Computed values

Calculations on an isolated pair of neutral In and Os atoms (lowest electronic state found, classical scattering by the repulsive part of the potential, by centre-of-mass energy) with scalar-relativistic ωB97M-V (remark: not checked against measurements) yield a momentum-transfer cross section at 100 eV of 5.53 Å², a momentum-transfer cross section at 300 eV of 3.59 Å², a momentum-transfer cross section at 1000 eV of 2.08 Å² and a momentum-transfer cross section at 3000 eV of 1.18 Å².
With scalar-relativistic r²SCAN, we obtain for an isolated Nb⁰–Rh⁰ atom pair (lowest electronic state found, classical scattering by the repulsive part of the potential, by centre-of-mass energy) (remark: not checked against measurements) a momentum-transfer cross section at 100 eV of 4.43 Å², a momentum-transfer cross section at 300 eV of 2.99 Å², a momentum-transfer cross section at 1000 eV of 1.76 Å² and a momentum-transfer cross section at 3000 eV of 0.942 Å².